Computed values

| Formula | Space group | Functional | Remark | ΔE_mix vs. Imm2 SrZnInGa2 and Imm2 SrZnCdGa2 [meV atom⁻¹] |
|---|---|---|---|---|
| Sr3Zn3CdIn2Ga6 | C2 | PBEsol | doubtful | -0.068 |